Computed values

At the r2SCAN+rVV10 level, the reaction HfCpCl3 → Hf(C5H5)Cl2* + Cl* (HfCpCl3 = trichloro(cyclopentadienyl)hafnium) at a full inhibitor layer of acetylacetone (enol) (bound by Hacac → C5H7O2* + ½ H2; 2.5 per nm²), less one molecule per cell, on bare Ru(0001) (1.57 nm² cell) (remark: not checked against measurements; the inhibitors move aside, over an unknown barrier) shows a ΔE, separated reactants → adsorbed products of -1.98 eV.